We ran r2SCAN+rVV10 on RuSb [Pnma] and found that its density is 10.11 g/cm³, its energy above competing phases is 64 meV/atom, its cohesive energy is 4.90 eV/atom and its states at Fermi level is 0.94 per eV per atom.